* LiPbF₃ (space group #161): HSE06 theoretical bandgap 5.7 eV
* Co₁₆Ru₄₇Zn (space group #8): r2SCAN (remark: the magnetic order is undecided) total magnetic moment per atom 0.0 μ_B/atom